Computed values

Calculations on Sn guest atoms at the symmetric (20-21)[1-210] tilt boundary of hcp Ru (taking the place of ruthenium atoms, 4.18 solute atoms per square nanometre) with r2SCAN + Landauer transport (remark: this method missed its lab check on pure metals' clean boundaries; may not be converged) yield a RA_doped − RA_clean of 0.318 fΩ m², a specific resistance of 0.784 fΩ m², an electron reflection coefficient R (mean) of 54.1 % and a Landauer G/A of 0.6896 ×10¹⁵ S/m².
Calculations on the Ru impurity in a Σ7 [-111](321) symmetric tilt boundary of FCC Ir (taking the place of iridium atoms, 3.62 solute atoms per square nanometre) with LAK + Landauer transport (remark: the same calculation in r2SCAN missed its lab check on pure metals' clean boundaries; the solute hardly binds there; the solute's site lies off the boundary plane; may not be converged) yield a RA_doped − RA_clean of 0.066 fΩ m², a specific resistance of 0.883 fΩ m², an electron reflection coefficient R (mean) of 63.5 % and a Landauer G/A of 0.7198 ×10¹⁵ S/m².
With PBEsol + spin-orbit coupling + Landauer transport, we obtain for Mo at the Σ5 (310)[001] symmetric tilt grain boundary in bcc W (substituting for W, 3.15 solute atoms per nm²) (remark: the same calculation in r2SCAN missed its lab check on pure metals' clean boundaries; may not be converged) a RA_doped − RA_clean of -0.060 fΩ m², a specific resistance of 1.18 fΩ m², an electron reflection coefficient R (mean) of 48.7 % and a Landauer G/A of 0.4136 ×10¹⁵ S/m².
With LDA + Landauer transport, we obtain for Mn substituting for Al at the Σ5 (210)[001] symmetric tilt grain boundary in CsCl-type RuAl (2.51 solute atoms per nm²) (remark: the same calculation in r2SCAN missed its lab check on pure metals' clean boundaries; what a magnetic solute adds depends strongly on the functional; may not be converged) a RA_doped − RA_clean of 0.21 fΩ m², a specific resistance of 1.89 fΩ m², an electron reflection coefficient R (mean) of 71.7 % and a Landauer G/A of 0.3792 ×10¹⁵ S/m².
Calculations on Cu substituting for Al at the Σ5 (310)[001] symmetric tilt grain boundary in θ-CuAl2 (1.1 solute atoms per nm²) with r2SCAN + Landauer transport (remark: this method missed its lab check on pure metals' clean boundaries; may include another fault beside the boundary; may not be converged) yield a RA_doped − RA_clean of 0.029 fΩ m², a specific resistance of 0.531 fΩ m², an electron reflection coefficient R (mean) of 33.0 % and a Landauer G/A of 0.6206 ×10¹⁵ S/m².
With LAK + Landauer transport, we obtain for W substituting for Al at the Σ3 (112)[1-10] symmetric tilt grain boundary in L12 Al3Sc (1.22 solute atoms per nm²) (remark: the same calculation in r2SCAN missed its lab check on pure metals' clean boundaries; may not be converged) a RA_doped − RA_clean of 0.030 fΩ m², a specific resistance of 1.81 fΩ m², an electron reflection coefficient R (mean) of 50.3 % and a Landauer G/A of 0.2786 ×10¹⁵ S/m².
Calculations on Cu solute at the Σ9 (114)[1-10] STGB in fcc Rh (taking the place of rhodium atoms, 3.26 solute atoms per square nanometre) with r2SCAN + Landauer transport (remark: this method missed its lab check on pure metals' clean boundaries; may not be converged) yield a RA_doped − RA_clean of 0.047 fΩ m², a specific resistance of 0.457 fΩ m², an electron reflection coefficient R (mean) of 52.0 % and a Landauer G/A of 1.138 ×10¹⁵ S/m².
Calculations on Si at the Σ27 (115)[1-10] symmetric tilt grain boundary of fcc Cu (taking the place of copper atoms, 1.0 solute atoms per square nanometre) with PBEsol + Landauer transport (remark: the same calculation in r2SCAN missed its lab check on pure metals' clean boundaries; may depend on the cell's size; may not be converged; the boundary changed form in its last relaxation) yield a RA_doped − RA_clean of 0.039 fΩ m², a specific resistance of 0.160 fΩ m², an electron reflection coefficient R (mean) of 15.4 % and a Landauer G/A of 0.9586 ×10¹⁵ S/m².